Simulation summary

According to DFT (r2SCAN), Cs2Tl3Sb [C2/c] has an average Bader volume of Cs of 44.4 Å^3, an average Bader volume of Tl of 42.1 Å^3 and an average Bader volume of Sb of 48.2 Å^3.
At the r2SCAN+rVV10 level, C6H10CuN8O6 [P-1, triclinic] shows an average Bader volume of Cu of 13.1 Å^3, an average Bader volume of C of 4.0 Å^3, an average Bader volume of O of 17.0 Å^3, an average Bader volume of N of 13.9 Å^3 and an average Bader volume of H of 2.7 Å^3.
According to r2SCAN+rVV10, AlCu2Te3 [Cc, monoclinic] has an average Bader volume of Cu of 16.5 Å^3, an average Bader volume of Al of 8.8 Å^3 and an average Bader volume of Te of 38.5 Å^3.
According to r2SCAN+U, CoMgF4 [I4_1md, tetragonal] has an average Bader volume of Mg of 4.5 Å^3, an average Bader volume of Co of 9.2 Å^3 and an average Bader volume of F of 13.5 Å^3.